Simulation summary

According to r²SCAN-D4//ωB97X-D3(BJ), the gas-phase electron-impact dissociative ionization e + TaF(OH) → TaF⁺ + OH + 2e (remark: not checked against measurements; a ground state's spin is unsure) has a thermochemical threshold energy at 0 K of 13.14 eV.

According to PBE0-D3(BJ)//ωB97X-D3(BJ), the gas-phase ion-pair dissociation e⁻ + HfCl4(C2H4) → HfCl3(C2H4)⁺ + Cl⁻ + e⁻ (remark: not checked against measurements) has a thermochemical threshold energy at 0 K of 7.68 eV.

According to r²SCAN-D4//ωB97X-D3(BJ), the gas-phase dissociative ionization e⁻ + Si(OtBu) → Si⁺ + OtBu + 2 e⁻ (remark: not checked against measurements) has a thermochemical threshold energy at 0 K of 12.75 eV.

According to ωB97M-V//ωB97X-D3(BJ), the gas-phase dissociative electron attachment e⁻ + ZnCl(dmae) → ZnCl⁻ + dmae (dmae: 2-dimethylaminoethoxo) (remark: not checked against measurements) has a thermochemical threshold energy at 0 K of 2.07 eV.

At the B2GP-PLYP-D3(BJ)//ωB97X-D3(BJ) level, the gas-phase dissociative electron attachment e⁻ + AlMe(SH) → Al(SH) + CH3⁻ (remark: not checked against measurements) shows a thermochemical threshold energy at 0 K of 1.73 eV.

At the ωB97M-V//ωB97X-D3(BJ) level, the gas-phase dissociative ionization e⁻ + Ir(C5Me5)(CO) → Ir(C5Me5) + CO⁺ + 2 e⁻ (remark: not checked against measurements; a ground state's spin is unsure) shows a thermochemical threshold energy at 0 K of 17.00 eV.

According to PBE0-D3(BJ)//ωB97X-D3(BJ), the gas-phase dissociative electron attachment e⁻ + SMe → CH3⁻ + S (parent molecule: methanethiyl radical) (remark: not checked against measurements) has a thermochemical threshold energy at 0 K of 3.24 eV.

At the ωB97M-V//ωB97X-D3(BJ) level, the gas-phase ion-pair formation e⁻ + TaCl(OEt) → TaCl⁻ + OEt⁺ (rearranged) + e⁻ (remark: not checked against measurements; a ground state's spin is unsure; spin-contaminated) shows a thermochemical threshold energy at 0 K of 10.51 eV.

According to ωB97M-V//ωB97X-D3(BJ), the reaction CH3CF=CH2(g) + e⁻ → CH3CFCH⁺(g) + H⁻(g) + e⁻ (parent molecule: 2-fluoropropene) (remark: not checked against measurements) has a thermochemical threshold energy at 0 K of 13.04 eV.

According to ωB97M-V//ωB97X-D3(BJ), the gas-phase dissociative electron attachment e⁻ + Mo(NtBu)2Cl2 → Mo(NtBu)Cl2⁻ + NtBu (remark: not checked against measurements; far from the other functionals; a ground state's spin is unsure) has a thermochemical threshold energy at 0 K of 2.59 eV.

According to CCSD(T)//ωB97X-D3(BJ), the gas-phase dissociative ionization e⁻ + RuEt(CO) → Ru(CO)⁺ + C2H5 + 2 e⁻ (remark: not checked against measurements; a large triples correction) has a thermochemical threshold energy at 0 K of 10.10 eV.

At the r²SCAN-D4//ωB97X-D3(BJ) level, the reaction BH2(NH2)(g) + e⁻ → BH(NH2)⁺(g) + H(g) + 2e⁻ (remark: not checked against measurements) shows a thermochemical threshold energy at 0 K of 11.40 eV.

According to ωB97M-V//ωB97X-D3(BJ), the gas-phase dissociative ionization e⁻ + GeMe3(StBu) → GeMe2(StBu)⁺ + CH3 + 2 e⁻ (remark: not checked against measurements) has a thermochemical threshold energy at 0 K of 9.29 eV.

At the PBE0-D3(BJ)//ωB97X-D3(BJ) level, the gas-phase dissociative electron attachment e⁻ + ZrCp2Cl → ZrCp2⁻ + Cl (remark: not checked against measurements) shows a thermochemical threshold energy at 0 K of 4.72 eV.

At the B2GP-PLYP-D3(BJ)//ωB97X-D3(BJ) level, O⁺ fragment ion production via e⁻ + SbO2Cl → SbOCl + O⁺ + 2e⁻ in the gas phase (remark: not checked against measurements) shows a thermochemical threshold energy at 0 K of 15.79 eV.

According to ωB97M-V//ωB97X-D3(BJ), the gas-phase dissociative ionization e⁻ + iPr-amd → (CH3)2CHNC(CH3)N + iPr⁺ + 2 e⁻ (parent molecule: the neutral radical of the N,N'-diisopropylacetamidinato ligand) (remark: not checked against measurements) has a thermochemical threshold energy at 0 K of 10.38 eV.

According to ωB97M-V//ωB97X-D3(BJ), the gas-phase dissociative electron attachment e⁻ + SnH3Me → SnH2Me⁻ + H (remark: not checked against measurements) has a thermochemical threshold energy at 0 K of 1.53 eV.

According to r²SCAN-D4//ωB97X-D3(BJ), the gas-phase dissociative electron attachment e⁻ + FeCp → Fe + Cp⁻ (remark: not checked against measurements; a ground state's spin is unsure) has a thermochemical threshold energy at 0 K of 1.21 eV.

At the B2GP-PLYP-D3(BJ)//ωB97X-D3(BJ) level, the gas-phase ion-pair formation e⁻ + AsH2(OMe) → AsH(OMe)⁺ + H⁻ + e⁻ (remark: not checked against measurements) shows a thermochemical threshold energy at 0 K of 10.24 eV.

According to CCSD(T)//ωB97X-D3(BJ), the gas-phase ion-pair formation e⁻ + HfF2Cl2 → HfF2Cl⁺ + Cl⁻ + e⁻ (remark: not checked against measurements) has a thermochemical threshold energy at 0 K of 9.69 eV.

At the CCSD(T)//ωB97X-D3(BJ) level, the loss of O⁻ from MoOF on gas-phase electron attachment to leave neutral MoF (remark: not checked against measurements; some of this molecule's thresholds have a large triples correction) shows a thermochemical threshold energy at 0 K of 5.23 eV.

According to PBE0-D3(BJ)//ωB97X-D3(BJ), the gas-phase dissociative electron attachment e⁻ + AsH2(NMe2) → AsH2⁻ + NMe2 (remark: not checked against measurements) has a thermochemical threshold energy at 0 K of 1.01 eV.

At the ωB97M-V//ωB97X-D3(BJ) level, the gas-phase dissociative ionization e⁻ + ZrCl2(OMe) → ZrCl2 + OCH3⁺ (rearranged) + 2 e⁻ (remark: not checked against measurements) shows a thermochemical threshold energy at 0 K of 12.41 eV.

According to r²SCAN-D4//ωB97X-D3(BJ), I⁺ fragment ion production via e⁻ + CFClI → CFCl + I⁺ + 2e⁻ in the gas phase (remark: not checked against measurements) has a thermochemical threshold energy at 0 K of 11.92 eV.